{"formula": "orthorhombic LiLaSn2", "sg": "Cmcm", "xc": "r2SCAN", "wavelength of the dip in R(λ) [nm]": 550, "dip reflectance [%]": 47}